DFT (PBEsol) predicts that ordered Mg₀.₅Cd₀.₅B₂ (Pmmm) has a volume of 10.1 Å³/atom. SOGGA predicts that Nb₅Mo₃ (P4/mmm) (-0.8% axial strain in the [001] direction) has a density of states N(E) averaged over approximately EF ± 0.2 eV of 0.773 states/eV per atom, a strain energy per atom of 1.156 meV per atom and a uniaxial stress (+ tensile, − compressive) of -2.451 GPa. DFT (PBEsol) gives La₂ScFeO₆ (P-6m2) a magnetic moment of 0.50 μ_B/atom. DFT (PBEsol) gives Ac2SeTeH2 (P-3m1) (on the lattice of Ac2SeTeF2) a bulk elastic modulus of 52 GPa. vdW-DF-cx predicts that ScTiCu₂ (P4/mmm) has a density of states N(E) averaged over approximately EF ± 0.2 eV of 1.136 states/eV per atom, an average Fermi velocity of 2.334 10⁵ m/s, a spin polarization around the Fermi energy of 17.42 % and a largest on-site spin moment of 0.318 μ_B. AM05 gives ZrCuAl (Imma) a volume of 15.9 Å³/atom. DFT (PBEsol) predicts that Pt₃In (I4/mmm) (+2.4% axial strain in the [110] direction) has a theoretical E_gap of 0.00 eV. Experiment gives unstrained Pt3In (Cu3Au type, Pm-3m) a band gap of 0 eV (a metal, no gap). PET-OMat-S (machine-learned potential) predicts that La₃CuPbSe₇ (P6₃) has an elastic stiffness constant C44 of 22.02 GPa, an isotropic Poisson ratio (VRH) of 0.307, an isotropic aggregate VP of 3.268 km s⁻¹, a polycrystalline shear wave velocity of 1.724 km s⁻¹ and a Debye temperature from elastic wave velocities of 191.1 K. DFT (PBEsol) predicts that GeHfO₃ (P4mm) (remark: doubtful: two programs disagree under PBEsol) has a volume of 13.4 Å³/atom. mBJ predicts that ordered AlP₀.₆₂₅As₀.₃₇₅ (Amm2) (ordering with Amm2 symmetry, 38% of pairs unlike) has a theoretical direct gap Eg,dir of 2.209 eV. r2SCAN meta-GGA predicts that chalcostibite CuSbS₂ (Pnma) (P = 1.5 GPa) has a theoretical E_gap of 1.00 eV. Measurements on CuSbS2 (Pnma) find a band gap of 1.5 eV (direct, p-type). optB88-vdW gives ordered Si₀.₅Ge₀.₅O₂ (I-4) a threshold energy for strong absorption (10 per micrometer) of 5.411 eV, a reflectance at 589 nm of 6.366 %, an index of refraction at 589 nm of 1.675, an absorption index k at 589 nm of 0.000, an index of refraction at 193 nm of 1.928 and an absorption index k at 193 nm of 0.844. HSEsol gives Sc₂BiSbO₆ (R3) a theoretical direct gap Eg,dir of 4.215 eV. revPBE0 predicts that rock-salt LaN (Fm-3m) (P = 3 GPa) has a theoretical direct gap Eg,dir of 1.414 eV. HSEsol gives CoPtCu₅ (R3m) a volume of 12.2 Å³/atom. PET-OMat-S (machine-learned potential) predicts that TiTa4Mn5 (P4/mmm) has an elastic stiffness constant C44 of 72.10 GPa, an isotropic Poisson ratio (VRH) of 0.306, an isotropic aggregate VP of 5.272 km s⁻¹, a polycrystalline shear wave velocity of 2.788 km s⁻¹ and a Debye temperature from elastic wave velocities of 383.8 K. r2SCAN meta-GGA predicts that ordered Hg₀.₂Cd₀.₈S (I-4) has a theoretical E_gap of 1.15 eV. r2SCAN meta-GGA gives Ti₄PtGa (I422) a density of states N(E) averaged over approximately EF ± 0.2 eV of 1.234 states/eV per atom. HSEsol gives Pt4Pd4Ga (I4/mmm) (on the lattice of Pt4Ni4Ga) a theoretical E_gap of 0.00 eV. r2SCAN meta-GGA gives In3VO7 (R3m) (-1% biaxial strain in the (0001) plane) a theoretical direct gap Eg,dir of 3.274 eV. r2SCAN+D3(BJ) gives Ti₂Re₂S₇Te (Pm) a density of states N(E) averaged over approximately EF ± 0.4 eV of 0.285 states/eV per atom, an arithmetic mean of the Voigt and Reuss shear moduli of 32.78 GPa, a polycrystalline Young's modulus (Hill) of 81.08 GPa and an isotropic Poisson ratio (VRH) of 0.236. BEEF-vdW gives Rh₃NiGa₂ (P-3m1) (-1% axial strain in the [1-100] direction) a magnetic moment of 0.24 μ_B/atom. r2SCAN+D3(BJ) predicts that C₁₀H₈Br₂Cl₂N₂Pt (P-1) (P = 2 GPa) has a unit-cell parameter a of 3.682 Å, a b of 8.162 Å, a lattice parameter c of 9.950 Å, a density of 3.338 g/cm^3, a mean nearest-neighbour (NN) spacing of 1.324 Å and a shortest C nearest-neighbour distance of 1.079 Å. DFT (PBEsol) gives NbCo₂NiSi₅ (P3m1) (+1.5% axial strain in the [1-100] direction) a volume of 13.5 Å³/atom.